When a carbon interstitial defect in hafnium nitride (HfN) (space group Fm-3m) (secondary low-energy C kick-out site at N, 1-fold N coordination, off-site N relaxation, 0.01 Å from nearest ideal N site) is calculated with r²SCAN, the nearest C–N separation is 1.46 Å.